product complex of the gas-phase protolysis W((CH3)3CN)2(N(CH3)2)2 + HI → W((CH3)3CN)2(N(CH3)2)I + HN(CH3)2, singlet state by ωB97X-D3(BJ) -> H-N internuclear distance for the bond formed in going from reactants to products 1.02 angstrom, H–N Mayer BO (bond made in the reaction) 0.93